Computed values

We ran HSEsol on the Mg–Sn complex (Mg(Ga)–Sn(Ga)) in β-Ga₂O₃ (in its lowest form at each charge) (remark: the supercell may bias an open shell's anisotropy; not checked against measurements) and found that its sensitivity of the defect formation energy to biaxial tensile strain in the (001) plane, charge state +1, electron chemical potential at the VBM is -156 meV/% and its first derivative of the defect formation energy with respect to tensile strain, [100] uniaxial stress, q = +1, Fermi level pinned at the top of the valence band is -31 meV/%.
We ran hybrid DFT (HSE06) on the Ti–Y complex (Ti(Hf)–Y(Hf)) in baddeleyite-type HfO₂ (in its lowest form at each charge) (remark: the pair may not be bound; the supercell may bias an open shell's anisotropy; not checked against measurements) and found that its sensitivity of the defect formation energy to biaxial tensile strain in the (001) plane, charge state -2, electron chemical potential at the VBM is -147 meV/% and its first derivative of the defect formation energy with respect to tensile strain, [100] uniaxial stress, q = -2, Fermi level pinned at the top of the valence band is -106 meV/%.
When a Cr substitutional on Ge in rutile GeO₂ in P4₂/mnm, tetragonal (in its lowest form at each charge) is calculated with DD-r2SCAN (remark: the supercell may bias an open shell's anisotropy; not checked against measurements), the sensitivity of the defect formation energy to biaxial tensile strain in the (001) plane, charge state -1, electron chemical potential at the VBM is -62 meV/% and the first derivative of the defect formation energy with respect to tensile strain, [100] uniaxial stress, q = -1, Fermi level pinned at the top of the valence band is -16 meV/%.
We ran DD-r2SCAN on Cr on Sn's site in rutile SnO2 in P42/mnm (in its lowest form at each charge) (remark: the spin is unsure; the supercell may bias an open shell's anisotropy; not checked against measurements) and found that its sensitivity of the defect formation energy to biaxial tensile strain in the (001) plane, charge state +1, electron chemical potential at the VBM is 152 meV/% and its first derivative of the defect formation energy with respect to tensile strain, [100] uniaxial stress, q = +1, Fermi level pinned at the top of the valence band is 30 meV/%.
We ran DD-r2SCAN on the C–Mg complex (C(O)–Mg(Al)) in alpha-Al₂O₃ in R3̄c, rhombohedral (in its lowest form at each charge) (remark: the supercell may bias an open shell's anisotropy; not checked against measurements) and found that its sensitivity of the defect formation energy to biaxial tensile strain in the (001) plane, charge state -1, electron chemical potential at the VBM is -329 meV/%, its strain derivative of the defect formation energy for uniaxial stress along [100] (tensile strain positive), charge state -1, EF at the VBM, minimum over defect orientations is -146 meV/% and its maximum strain derivative of the defect formation energy over orientations, uniaxial tension along [100], charge state -1, Fermi level at the VBM is -88 meV/%.
We ran hybrid DFT (HSE06) on the Mo–F complex (Mo(In)–Fᵢ) in c-In₂O₃ (in its lowest form at each charge) (remark: the supercell may bias an open shell's anisotropy; not checked against measurements) and found that its (dE_f/dε_∥)_min over orientations, (001) biaxial strain, tension positive, q = 0 is -21 meV/%, its upper bound over defect orientations of the formation energy change per unit tensile biaxial strain in the (001) plane, defect charge 0 is -5 meV/%, its dE_f/dε for uniaxial stress ∥ [110] (ε > 0 in tension, q = 0, min. over orientations) is -24 meV/% and its strain derivative of the defect formation energy for uniaxial stress along [110] (tensile strain positive), charge state 0, maximum over defect orientations is 16 meV/%.
We ran DD-r2SCAN on Mg on Zr's site next to Y on Zr's site in monoclinic ZrO2 in P21/c (in its lowest form at each charge) (remark: the supercell may bias an open shell's anisotropy; not checked against measurements) and found that its rate of change of formation energy with (001) in-plane biaxial tensile strain at charge 0 is -70 meV/% and its strain derivative of the defect formation energy under uniaxial tension along [100], charge state 0 is -83 meV/%.
We ran hybrid DFT (HSE06) on the C–Mg complex (C(O)–Mg(Si)) in quartz (SiO₂) in P3₂21, trigonal (in its lowest form at each charge) (remark: depends on the cell's size; the supercell may bias an open shell's anisotropy; not checked against measurements) and found that its sensitivity of the defect formation energy to biaxial tensile strain in the (001) plane, charge state +1, electron chemical potential at the VBM is 135 meV/%, its strain derivative of the defect formation energy for uniaxial stress along [100] (tensile strain positive), charge state +1, EF at the VBM, minimum over defect orientations is 0 meV/% and its maximum strain derivative of the defect formation energy over orientations, uniaxial tension along [100], charge state +1, Fermi level at the VBM is 167 meV/%.
When the Ti–H complex (Ti(Mg)–Hᵢ) in MgO (in its lowest form at each charge) is calculated with hybrid DFT (HSE06) (remark: the supercell may bias an open shell's anisotropy; not checked against measurements), the (dE_f/dε_∥)_min over orientations, (001) biaxial strain, tension positive, q = 0 is -120 meV/%, the upper bound over defect orientations of the formation energy change per unit tensile biaxial strain in the (001) plane, defect charge 0 is -101 meV/%, the dE_f/dε for uniaxial stress ∥ [110] (ε > 0 in tension, q = 0, min. over orientations) is -69 meV/% and the strain derivative of the defect formation energy for uniaxial stress along [110] (tensile strain positive), charge state 0, maximum over defect orientations is -45 meV/%.
We ran DFT (r2SCAN) on the B–N complex (B(Si)–N(O)) in sinoite (Si₂N₂O) (in its lowest form at each charge) (remark: the supercell may bias an open shell's anisotropy; not checked against measurements) and found that its rate of change of formation energy with (001) in-plane biaxial tensile strain at charge 0 is 86 meV/% and its strain derivative of the defect formation energy under uniaxial tension along [100], charge state 0 is 37 meV/%.